Calculated properties

With r2SCAN+rVV10, we obtain for BiICl2 (Cmcm) a density ρ of 5.78 g/cc, an energy relative to competing phases of 28 meV/atom and a crystal binding energy relative to isolated atoms of 2.62 eV/atom.
With r2SCAN meta-GGA, we obtain for HfMoRu (P21/m) a density ρ of 12.64 g/cc, an energy relative to competing phases of 46 meV/atom, a crystal binding energy relative to isolated atoms of 6.63 eV/atom and a density of states at the Fermi energy of 0.30 per eV per atom.
Calculations on Nb2SeS2 (P2_1/c) with r2SCAN+rVV10 yield a density ρ of 5.85 g/cc, an energy relative to competing phases of -14 meV/atom, a crystal binding energy relative to isolated atoms of 5.75 eV/atom and a density of states at the Fermi energy of 0.11 per eV per atom.
With r2SCAN meta-GGA, we obtain for InPt4Y (F-43m) a density ρ of 14.96 g/cc, an energy relative to competing phases of 42 meV/atom, a crystal binding energy relative to isolated atoms of 5.74 eV/atom and a density of states at the Fermi energy of 0.59 per eV per atom.
With r2SCAN+rVV10, we obtain for Bi2SiTe5 (P-1) a density ρ of 6.61 g/cc, an energy relative to competing phases of 18 meV/atom and a crystal binding energy relative to isolated atoms of 3.01 eV/atom.
With r2SCAN+U, we obtain for V2ZrO6 (P2_1/c) a density ρ of 5.16 g/cc and an energy relative to competing phases of 5 meV/atom.
In experiments on CaSeO4 (tetragonal, I41/a), the density is 3.93 g/cm³. Calculations on monazite-type CaSeO4 (P21/c) with r2SCAN meta-GGA yield a density ρ of 3.87 g/cc, an energy relative to competing phases of 8 meV/atom and a crystal binding energy relative to isolated atoms of 4.47 eV/atom.
Calculations on MoFe3Au3ZnSn (Immm) with r2SCAN meta-GGA yield a density ρ of 11.96 g/cc, an energy relative to competing phases of 66 meV/atom, a crystal binding energy relative to isolated atoms of 3.87 eV/atom and a density of states at the Fermi energy of 0.43 per eV per atom.
Calculations on Zn2OCN2 (P3m1) with r2SCAN+rVV10 yield a density ρ of 4.37 g/cc, an energy relative to competing phases of 53 meV/atom and a crystal binding energy relative to isolated atoms of 4.53 eV/atom.
With r2SCAN+rVV10, we obtain for RuZrS4 (Pnma) (spin-unpolarized) a density ρ of 4.75 g/cc and a crystal binding energy relative to isolated atoms of 5.22 eV/atom.
With r2SCAN+rVV10, we obtain for BiCu2V (P4/mmm) a density ρ of 9.74 g/cc, an energy relative to competing phases of 78 meV/atom, a crystal binding energy relative to isolated atoms of 3.88 eV/atom and a density of states at the Fermi energy of 0.34 per eV per atom.
Calculations on In3ScO6 (Ia-3) with r2SCAN meta-GGA yield a density ρ of 6.27 g/cc, an energy relative to competing phases of 29 meV/atom and a crystal binding energy relative to isolated atoms of 5.15 eV/atom.
Calculations on CaVN2 (R-3m) with DFT (PBEsol) yield a density ρ of 4.69 g/cc, an energy relative to competing phases of 187 meV/atom and a density of states at the Fermi energy of 0.51 per eV per atom.
With r2SCAN meta-GGA, we obtain for Co3Hf (Cmcm) a density ρ of 11.39 g/cc, a crystal binding energy relative to isolated atoms of 5.23 eV/atom and a density of states at the Fermi energy of 0.661 per eV per atom.
Calculations on Na2BaSiO4 (I-42m) with r2SCAN meta-GGA yield a density ρ of 4.07 g/cc, an energy relative to competing phases of 32 meV/atom and a crystal binding energy relative to isolated atoms of 5.20 eV/atom.
Calculations on CuSn3As5 (C2/c) with r2SCAN+rVV10 yield a density ρ of 5.47 g/cc, an energy relative to competing phases of 58 meV/atom, a crystal binding energy relative to isolated atoms of 3.34 eV/atom and a density of states at the Fermi energy of 0.02 per eV per atom.
Experimentally, TiNa2O3 (phase not stated) has a density of 3.19 g/cm³. With r2SCAN meta-GGA, we obtain for TiNa2O3 (Pca2_1) a density ρ of 2.53 g/cc.
Calculations on OsRe4WC3 (P6_3mc) with r2SCAN meta-GGA yield a density ρ of 18.42 g/cc, an energy relative to competing phases of 26 meV/atom, a crystal binding energy relative to isolated atoms of 7.76 eV/atom and a density of states at the Fermi energy of 0.24 per eV per atom.
Calculations on Ti2MoAs5 (C2/m) with r2SCAN+rVV10 yield a density ρ of 6.60 g/cc, an energy relative to competing phases of 121 meV/atom, a crystal binding energy relative to isolated atoms of 4.44 eV/atom and a density of states at the Fermi energy of 0.37 per eV per atom.
With r2SCAN meta-GGA, we obtain for Mn3GeB (Pm-3m) a density ρ of 5.98 g/cc, a crystal binding energy relative to isolated atoms of 4.03 eV/atom and a density of states at the Fermi energy of 0.469 per eV per atom.
When FeS (phase not stated) is measured, the cohesive energy is 792 kJ/mol, or 4.1 eV per atom (heats of formation). When FeS (troilite, P-62c) is measured, the density is 4.84 g/cm³. Calculations on iron(II) sulfide (FeS) (R-3m) with r2SCAN+rVV10 yield a density ρ of 4.89 g/cc, a crystal binding energy relative to isolated atoms of 4.39 eV/atom and a density of states at the Fermi energy of 0.724 per eV per atom.
With r2SCAN+U, we obtain for RuFeSr2O6 (C2/m) a density ρ of 5.89 g/cc and an energy relative to competing phases of -60 meV/atom.
Calculations on GeSiN2S (P-1) with r2SCAN+rVV10 yield a density ρ of 3.59 g/cc, an energy relative to competing phases of 144 meV/atom and a crystal binding energy relative to isolated atoms of 4.96 eV/atom.
Calculations on Sr5BaAs3 (Fmmm) with r2SCAN meta-GGA yield a density ρ of 4.35 g/cc, an energy relative to competing phases of 83 meV/atom, a crystal binding energy relative to isolated atoms of 3.23 eV/atom and a density of states at the Fermi energy of 0.29 per eV per atom.